## HfN (hafnium mononitride) in Fm3̄m, Si randomly substituted for Hf, concentration 24% on the hafnium sublattice, 12.0 per 100 sites overall
PBEsol results
remark: the lattice partly rebuilt itself on relaxing; not fully relaxed
root mean square deviation (RMSD) of atomic positions from the lattice sites: 0.34 Å
largest principal strain against the perfect crystal at equal volume (in any cell, uncertain by up to 2 points): 0.9 %

## TiSi₂ (titanium disilicide) in Cmcm, Si lattice sites left vacant at random, concentration 18% on the silicon sublattice, 12.1 per 100 sites overall
PBEsol results
root mean square deviation (RMSD) of atomic positions from the lattice sites: 0.19 Å
largest principal strain against the perfect crystal at equal volume (in any cell, uncertain by up to 2 points): 1.4 %

## Ni2Si in Pnma, randomly placed Ni vacancies, 6.2 per 100 lattice sites, or 9% of the Ni sites
PBEsol results
root mean square deviation (RMSD) of atomic positions from the lattice sites: 0.11 Å
largest principal strain against the perfect crystal at equal volume (in any cell, uncertain by up to 2 points): 0.6 %

## Al₈Mo₃ in C2/m, Al lattice sites left vacant at random, concentration 8% on the aluminum sublattice, 6.1 per 100 sites overall
PBEsol results
root mean square deviation (RMSD) of atomic positions from the lattice sites: 0.17 Å
largest principal strain against the perfect crystal at equal volume (in any cell, uncertain by up to 2 points): 2.1 %

## Al₅W in P6₃22, Al randomly substituted for W, concentration 38% on the tungsten sublattice, 6.2 per 100 sites overall
PBEsol results
root mean square deviation (RMSD) of atomic positions from the lattice sites: 0.06 Å
largest principal strain against the perfect crystal at equal volume (in any cell, uncertain by up to 2 points): 1.7 %

## Rh (metallic rhodium) in Fm3̄m, Al randomly substituted for Rh, 12.0 for every 100 atomic sites of the perfect crystal
PBEsol results
root mean square deviation (RMSD) of atomic positions from the lattice sites: 0.04 Å
largest principal strain against the perfect crystal at equal volume (in any cell, uncertain by up to 2 points): 0.3 %

## Mo₅Si₃ (pentamolybdenum trisilicide) in I4/mcm, Mo randomly substituted for Si, concentration 17% on the silicon sublattice, 6.2 per 100 sites overall
PBEsol results
root mean square deviation (RMSD) of atomic positions from the lattice sites: 0.10 Å
largest principal strain against the perfect crystal at equal volume (in any cell, uncertain by up to 2 points): 0.3 %

## Mo (molybdenum) in Im3̄m, Si randomly substituted for Mo, 6.0 for every 100 atomic sites of the perfect crystal
PBEsol results
root mean square deviation (RMSD) of atomic positions from the lattice sites: 0.03 Å
largest principal strain against the perfect crystal at equal volume (in any cell, uncertain by up to 2 points): 0.1 %

## Os₂Al₃ in I4/mmm, Al randomly substituted for Os, concentration 15% on the osmium sublattice, 6.0 per 100 sites overall
PBEsol results
root mean square deviation (RMSD) of atomic positions from the lattice sites: 0.12 Å
largest principal strain against the perfect crystal at equal volume (in any cell, uncertain by up to 2 points): 0.3 %

## Ta₂N (tantalum heminitride) in P3̄m1, Al randomly substituted for Ta, concentration 9% on the tantalum sublattice, 6.1 per 100 sites overall
PBEsol results
root mean square deviation (RMSD) of atomic positions from the lattice sites: 0.06 Å
largest principal strain against the perfect crystal at equal volume (in any cell, uncertain by up to 2 points): 1.4 %

## Mo₂N (dimolybdenum nitride) in I4₁/amd, Si randomly substituted for Mo, concentration 9% on the molybdenum sublattice, 6.2 per 100 sites overall
PBEsol results
remark: the perfect host distorts too; even the perfect host changes shape in PBEsol, so it may not keep this structure; a cell changed shape, which a film might not allow
root mean square deviation (RMSD) of atomic positions from the lattice sites: 0.16 Å
largest principal strain against the perfect crystal at equal volume (in any cell, uncertain by up to 2 points): 3.4 %

## Al₂Ti in Cmmm, Al randomly substituted for Ti, concentration 19% on the titanium sublattice, 6.2 per 100 sites overall
PBEsol results
root mean square deviation (RMSD) of atomic positions from the lattice sites: 0.07 Å
largest principal strain against the perfect crystal at equal volume (in any cell, uncertain by up to 2 points): 0.6 %